Simulation summary

Crystal  Symmetry  Case  Theory  Remark  Hole effective mass (harmonic mean over directions) [m₀]
Ga2AlN3  P3m1  at 16 GPa  GLLB-SC  -  0.758
tetragonal ordered Ga0.8Al0.2P  I-4, No. 82  -  PBE  -  0.239
tetragonal SnSrHf2O6  P4/mmm, No. 123  -  PBEsol  doubtful  1.892
hexagonal BaHfS3  P63/mmc, No. 194  -  PBE  doubtful: the gap is so narrow that the bands may be inverted  0.937